First-principles data

monoclinic CoLi2F5 (No. 15) by r2SCAN+U => minimum cobalt–fluorine bond distance d_min 1.84 Å, minimum lithium–fluorine bond distance d_min 1.90 Å